First-principles data

compound & system & functional & Wiberg index of the scissile Si–Si bond to the leaving group & central Si atomic charge (IAO) [e] & net atomic charge of the leaving Si from IAO population analysis [e] \\
\hline
the second transition state in the aqueous cleavage of the Si-Si bond of SiHF-Si on an edge of a ten-atom cage cut from silicon and capped with H, as on a (100) face (a cluster model of silicon) by HF with H3O⁺ & 3 further explicit waters, etchant at 1 mol/L, its parts already together, associative path; at this point: Si-Si breaks and 2 H transfers & ωB97M-V/SMD//B3LYP-D4 & 0.10 & 1.29 & -0.32 \\